When the (011) surface of antipolar orthorhombic (Pbca) HfO2 (long axis a, with water at a chemical potential of -1.5 eV from a free molecule's energy at 0 K, lowest termination found) is calculated with r2SCAN+rVV10 (remark: not checked against measurements), the water coverage is 4.1 H2O per nm².

We ran r2SCAN+rVV10 on the (111) surface of non-polar orthorhombic (Pbcn) Hf0.5Zr0.5O2 (with water at a chemical potential of -1.0 eV from a free molecule's energy at 0 K, lowest termination found) (remark: not checked against measurements) and found that its water coverage is 4.1 H2O per nm².

We ran r2SCAN+rVV10 on Pca2_1-phase ZrO2(110) (polar axis c, with water at a chemical potential of -1.5 eV from a free molecule's energy at 0 K, lowest termination found) (remark: not checked against measurements) and found that its water coverage is 5.4 H2O per nm².